DFT results

Al2 Ba1 Pd1 [No. 63] / r2SCAN / mean atomic volume: 24.7 Å3/atom
B3 H12 K1 Zn1 [No. 146] / r²SCAN+rVV10 / E_f: -0.20 eV per atom